Simulation summary

With PET-OMAD-S (machine-learned potential), we obtain for Cd<sub>2</sub>PCl (R3m) a Hill shear modulus of 11.16 GPa, an E<sub>Hill</sub> of 30.08 GPa, an elastic stiffness coefficient c<sub>11</sub> of 77.94 GPa, an elastic stiffness coefficient c<sub>12</sub> of 45.46 GPa, an elastic stiffness coefficient c<sub>13</sub> of 13.48 GPa and an elastic stiffness coefficient c<sub>33</sub> of 34.92 GPa.
Calculations on InSbO<sub>2</sub> (R-3m) with RPA@r2SCAN yield a heat of formation of -1.3 eV/atom.
Calculations on Ti<sub>3</sub>Cr<sub>2</sub> intermetallic (R-3m) with SOGGA11 yield an atomic volume of 15 Å3/atom.
With DFT-LDA, we obtain for NbVRu4Zn2 (P4/mmm) (+1% uniaxial strain along [110]) a DOS near E<sub>F</sub> (about ±0.2 eV) of 0.654 states/eV per atom.
With PET-OMAD-S (machine-learned potential), we obtain for the barium platinum silicide BaPtSi<sub>3</sub> (I4mm) (remark: without LO-TO splitting) a maximum zone-center phonon frequency (no LO-TO splitting) of 345 cm^-1.
With r2SCAN meta-GGA, we obtain for GaSeTe (P1) a v<sub>t</sub> (polycrystal) of 1.762 km/s and a Debye temperature derived from elastic moduli of 191.2 K.
With BEEF-vdW, we obtain for HNiSe<sub>2</sub> (Pmn2<sub>1</sub>) (keeping the HNiS<sub>2</sub> lattice) an optical reflectivity at a wavelength of 589 nm of 54.40 %, an index of refraction at 589 nm of 2.170, an extinction coefficient k at 589 nm of 2.998, an index of refraction at 193 nm of 1.544 and an extinction coefficient k at 193 nm of 1.073.
With r2SCAN meta-GGA, we obtain for Ge<sub>7</sub>S<sub>2</sub>SeTe<sub>4</sub> (R3m) (remark: doubtful: the gap is so narrow that the bands may be inverted) a conduction-band effective mass of 0.22 m_e.
With HSE06 hybrid DFT, we obtain for Ba<sub>4</sub>Pt intermetallic (Pm-3m) a DOS near E<sub>F</sub> (about ±0.2 eV) of 0.754 states/eV per atom, a Hill shear modulus of 10.15 GPa, an E<sub>Hill</sub> of 25.36 GPa, an elastic stiffness coefficient c<sub>11</sub> of 30.09 GPa, an elastic stiffness coefficient c<sub>12</sub> of 10.26 GPa and an elastic stiffness coefficient c<sub>44</sub> of 10.31 GPa.
With PET-OMat-S (machine-learned potential), we obtain for Hg<sub>3</sub>SeTe<sub>2</sub> (I-4m2) (external pressure of 4 GPa) (remark: without LO-TO splitting) a maximum zone-center phonon frequency (no LO-TO splitting) of 158 cm^-1.
With r2SCAN+rVV10+SOC, we obtain for the calcium indium antimonide CaIn<sub>2</sub>Sb (P4/mmm) (external pressure of 4.5 GPa) an atomic volume of 24 Å3/atom.
Calculations on SiSb<sub>4</sub>Te<sub>7</sub> (P-3m1) ((0001)-plane biaxial strain: -2.4%) with rev-vdW-DF2 yield an atomic volume of 31 Å3/atom.
With r2SCAN meta-GGA, we obtain for the neptunium hydride NpH<sub>2</sub> (Fm-3m) ((001)-plane biaxial strain: +2.4%) (remark: not the ground state) a magnetization M of 1.2 μ_B/atom.
Calculations on ordered Cs<sub>2</sub>AuP<sub>0.5</sub>As<sub>0.5</sub> (Amm2) with DFT (PBEsol) yield a direction-averaged hole mass m<sub>h</sub> (harmonic mean) of 0.757 m_e, a Hill shear modulus of 6.22 GPa, an E<sub>Hill</sub> of 16.78 GPa, an isotropic Poisson ratio (VRH) of 0.349 and an isotropic aggregate V<sub>P</sub> of 2.076 km/s.
Calculations on the barium strontium titanium oxide BaSr<sub>2</sub>Ti<sub>3</sub>O<sub>9</sub> (P-3m1) (uniaxial strain ε = +2.4% along [11-20]) with rigid-ion Morse (force field) yield an atomic volume of 12 Å3/atom.
Calculations on ordered Ba<sub>0.5</sub>Sr<sub>0.5</sub>Sn<sub>2</sub> (P2/m) with DFT-LDA yield a DOS near E<sub>F</sub> (about ±0.2 eV) of 0.100 states/eV per atom.
Calculations on Pb3Hg2ZnTe6 (Cm) with DFT-LDA (remark: doubtful: it includes the strain energy of another functional's geometry) yield a heat of formation of -0.1 eV/atom.
Calculations on ordered Cd<sub>0.5</sub>Hg<sub>0.5</sub>S<sub>0.5</sub>Se<sub>0.5</sub> (Ima2) ((001)-plane biaxial strain: +1%) with r2SCAN meta-GGA yield an atomic volume of 28 Å3/atom.
Calculations on ordered SrPd<sub>2</sub>As<sub>1.5</sub>Sb<sub>0.5</sub> (P-4m2) with PET-OMat-S (machine-learned potential) (remark: without LO-TO splitting) yield a maximum zone-center phonon frequency (no LO-TO splitting) of 197 cm^-1.
With r2SCAN meta-GGA, we obtain for the silver cerium nitride Ag<sub>2</sub>CeN<sub>2</sub> (P-3m1) ((0001)-plane biaxial strain: -2.4%) a cell length a of 3.543 angstrom, a cell parameter along the c axis of 6.866 angstrom, a D<sub>calc</sub> of 8.540 g cm⁻³, a mean NN distance of 2.387 angstrom, a shortest N nearest-neighbour distance of 2.369 angstrom and a first-shell N bond distance (max.) of 2.415 angstrom.
Calculations on CoAg<sub>2</sub>CuSn<sub>4</sub> intermetallic (P3m1) with r2SCAN+rVV10 yield a heat of formation of 0.1 eV/atom.
With MACE-MPA-0 (machine-learned potential), we obtain for Na2SrO2 (P-3m1) a heat of formation of -1.9 eV/atom.
Calculations on ZrIn<sub>2</sub>Ga intermetallic (I4/mmm) with HSE06 hybrid DFT yield a calculated energy band gap of 0.0 eV.
Calculations on alpha-MoB2 (P6/mmm) (+1% uniaxial strain along [1-100], other dimensions held) with DFT-LDA yield a DOS near E<sub>F</sub> (about ±0.2 eV) of 0.478 states/eV per atom, a mean Fermi velocity ⟨v<sub>F</sub>⟩ of 6.604 10⁵ m/s, an elastic strain energy of 1.634 meV atom⁻¹ and an applied uniaxial stress (σ > 0 for tension) of 6.245 GPa.
Calculations on CO2-III (Cmce) with MACE-MPA-0+D3(BJ) (machine-learned potential) yield an energy per atom referenced to the P42/mnm structure of -0.65 meV atom⁻¹.
With PET-OMAD-S (machine-learned potential), we obtain for SnSiSe (P4/nmm) an atomic volume of 22 Å3/atom.
Calculations on ScPt<sub>7</sub> intermetallic (Fm-3m) with r2SCAN+rVV10 yield a calculated energy band gap of 0.0 eV.
With DFT-LDA, we obtain for VTeSe (P-3m1) (keeping the SnTeSe lattice) a magnetization M of 0.4 μ_B/atom.
Calculations on Mn<sub>2</sub>PtPdNi<sub>2</sub> intermetallic (P4/mmm) (external pressure of 2 GPa) with DFT-LDA (remark: doubtful) yield a magnetocrystalline anisotropy energy (positive for an easy axis) of 0.346 meV atom⁻¹ and a MCA energy density (+ easy axis, − easy plane) of 4.534 MJ/m³.
Calculations on CGe<sub>14</sub>Si (P3m1) with DFT (PBEsol) yield a DOS near E<sub>F</sub> (about ±0.4 eV) of 0.101 states/eV per atom.
With DFT (PBEsol), we obtain for the cobalt nickel silicide Co<sub>2</sub>Ni<sub>3</sub>Si<sub>10</sub> (Immm) (ε<sub>biax</sub> = +2.4% in the (001) plane, all other strains zero) a calculated energy band gap of 0.0 eV.
Calculations on Mn<sub>2</sub>W<sub>7</sub> intermetallic (P-3m1) with PET-OMat-S (machine-learned potential) yield a heat of formation of 0.1 eV/atom.